1. Cd2Se3Zn(110) surface (Cmc21, No. 36), 4.1 Å film: GAM ionization potential 5.84 eV
2. BaMgF4 (barium magnesium fluoride), film with its surfaces parallel to the (010) planes, about 7 Å thick, with Cl for the outermost F: hybrid DFT (HSE06) ionization potential 6.97 eV
3. MgN4WZn2(100) surface (I-42m, No. 121), 11.7 Å film: N12 ionization potential 5.51 eV
4. Nb2O11W2 (R-3m, No. 166), two-dimensional structure, 2 layers: HSE06+D3 ionization potential 10.14 eV
5. CaPb2Te3, film with its surfaces parallel to the (010) planes, about 10 Å thick, with Sr for the outermost Ca: DFT (r2SCAN) ionization potential 4.40 eV
6. Ge (germanium) (P42/mnm, No. 136), (110) face, 9.2 Å film, hydrogen-capped: DFT (PBEsol) ionization potential 5.19 eV
7. Al4AsP3(11-20) surface (P3m1, No. 156), 5.8 Å film: hybrid DFT (HSE06) ionization potential 6.15 eV
8. trirutile zinc tantalate(001) surface, 18.3 Å film: DFT (PBEsol) ionization potential 7.14 eV
9. CaO2Zn(001) surface (Pnma, No. 62), 10.7 Å film: hybrid DFT (HSE06) ionization potential 6.95 eV
10. MgN2Zn2(10-11) surface (P-3m1, No. 164), 10.2 Å film: DFT (r2SCAN) ionization potential 3.78 eV
11. O4WZn2(001) surface (C2/c, No. 15), 6.5 Å film: WC (remark: doubtful: the cells may differ in a second way, such as a distortion that only some of them made, so their differences needn't come from the stated change) ionization potential 4.81 eV
12. Cl2NbSe2 (P-1, No. 2), two-dimensional structure, 1 layer: rev-vdW-DF2 ionization potential 5.43 eV
13. CdCo2F6 (P-31m), (10-10) surface, 4.5 Å film: HSEsol ionization potential 7.17 eV
14. CuGaSTe(010) surface (Cc, No. 9), 8.0 Å film: DFT (r2SCAN) ionization potential 5.24 eV
15. LaH2Cl (R-3m), sheet, 2 layers: r2SCAN+D4 ionization potential 6.49 eV
16. Hf3S3Se2Te (R3, No. 146), two-dimensional structure, 2 layers: DFT-LDA (remark: doubtful) ionization potential 5.64 eV
17. Al2Ga2N3P(11-20) surface (R3m, No. 160), 4.9 Å film: HISS ionization potential 5.60 eV
18. BaBiBO4 (barium bismuth oxyborate) (C2/m, No. 12), (110) face, 9.5 Å film: HSE03 ionization potential 5.94 eV
19. AgSbTe2 (Fd-3m), (110) surface, 6.0 Å film: DFT (PBEsol) ionization potential 4.16 eV
20. Pb3SSe2(010) surface (C2/c, No. 15), 19.2 Å film: SCAN+rVV10 ionization potential 4.57 eV
21. Cd2Cs2OSe2(010) surface (C2/m, No. 12), 6.5 Å film: EV93 ionization potential 3.98 eV
22. Ag5BrF4(100) surface (I4/m, No. 87), 11.7 Å film: DFT (r2SCAN) ionization potential 5.78 eV
23. cubic potassium hexafluorogermanate(110) surface, 8.7 Å film: r2SCAN+D3(BJ) ionization potential 9.06 eV
24. BeZnS2 (Cm), (010) surface, 9.0 Å film: BEEF-vdW ionization potential 6.57 eV
25. Cs2Ge2Hg3S8(110) surface (P-1, No. 2), 8.0 Å film: HSEsol ionization potential 6.30 eV
26. Cu2S4SiSr(100) surface (I-42m, No. 121), 12.3 Å film: DFT-LDA ionization potential 4.87 eV
27. KAt (potassium astatide) (Fm-3m, No. 225), (110) face, 12.7 Å film: hybrid DFT (HSE06) ionization potential 5.67 eV
28. KNa2P(110) surface (Fm-3m, No. 225), 12.7 Å film: DFT-LDA ionization potential 2.65 eV
29. Mg2SSe(110) surface (I-42d, No. 122), 10.2 Å film: DFT (r2SCAN) ionization potential 6.39 eV
30. AlLiO6Si2(001) surface (C2/c, No. 15), 9.8 Å film: r2SCAN+D3(BJ) ionization potential 6.56 eV
31. S6Sn2Te (P-31m, No. 162), two-dimensional structure, 1 layer: HSE06+D3 ionization potential 6.50 eV
32. Ga3In2P2Sb3(010) surface (Cm, No. 8), 4.2 Å film: r2SCAN+D3(BJ)-ATM ionization potential 5.23 eV